First-principles data

Co(0001) with an adatom, added Co atom (originally bonded to 3 Co) carrying 3 PF3, 1.31 nm² cell / r²SCAN+rVV10 (remark: a state may be metastable) / net Bader charge on the Co atom: -0.10 e / total Bader charge of the ligands: -0.33 e / displacement of the Co atom away from the surface: 0.34 Å / shortest Co-surface bond distance, d_min: 2.40 Å / number of surface atoms still bonded to the Co atom: 3